Within r2SCAN, hexagonal Sc5Si3 (P6_3/mcm, #193) is found to have a percentage change in lattice constant a for a volume change of 1% of 0.28 and a Δc/c (%) per 1% ΔV/V of 0.45.

Within r2SCAN, monoclinic Ga2Sr3P4 (C2/c, #15) (for T = 600 K) is found to have a median mean free path of heat-carrying phonons of 17 nm, a median velocity of the phonons responsible for heat conduction of 2.7 km/s and a median τ of heat-carrying phonons of 6.5 ps.

Within r2SCAN, delafossite copper indium oxide (R-3m, #166) is found to have an rms displacement of Cu along c at 298 K of 0.070 Å, a √⟨u_⊥c²⟩ of Cu at 298 K of 0.129 Å, an rms displacement of In along c at 298 K of 0.090 Å, a √⟨u_⊥c²⟩ of In at 298 K of 0.067 Å, an rms displacement of O along c at 298 K of 0.074 Å and a √⟨u_⊥c²⟩ of O at 298 K of 0.085 Å.

Zr6NiGa2 (P-62m) was studied in r2SCAN (remark: has imaginary modes), where its lowest phonon frequency ω_min (imaginary shown as negative) equals -35 1/cm and its upper limit of the phonon spectrum equals 229 1/cm.

Within HSE06 with spin–orbit coupling, monoclinic Cu3AsSeS3 (Cm, #8) is found to have an undoped Seebeck coefficient along the third-best conducting direction at room temperature of -70 μV/K, an undoped Seebeck coefficient along the third-best conducting direction at 600 K of 96 μV/K and an undoped Seebeck coefficient along the third-best conducting direction at 900 K of 143 μV/K.

half-Heusler BiCuMg was studied in PBEsol with spin–orbit coupling, where its phonon cutoff energy equals 29 meV.

Within r2SCAN+U, triclinic FeGeF6 (P-1, #2) (remark: without LO-TO splitting) is found to have a highest phonon wavenumber at q = 0 (without LO–TO splitting) of 651 1/cm.

Within r2SCAN, monoclinic Y3GdO6 (C2, #5) is found to have an enthalpy of formation of -3.83 eV per atom.